Within r2SCAN+rVV10, a Cl atom (bonded to Nb; Cl-Nb 2.31 Å) of intact adsorbed NbCl5 on amorphous HfO2 bearing 6.7 OH groups per square nanometer (coverage 0.84 per nm²) (remark: one small patch, and a learned potential made the glass; a bond of the surface opens) is found to have a height h above the top non-H atom of the adsorbate-free slab of 2.3 angstrom. An F atom (bonded to Si of the surface; F-surface Si 1.57 Å; one of 2 alike) of reacted ClF3 (split into Cl (on Si), 2 × F (on Si) and Cl2FSi (with Cl2Si from the slab, with no bond to the surface)) on Cl/Si(111) (1 ML, one Cl on each top Si) (coverage 0.87 per nm²) was studied in r2SCAN+rVV10 (remark: other products may be lower), where its height h above the top non-H atom of the adsorbate-free slab equals 2.1 angstrom.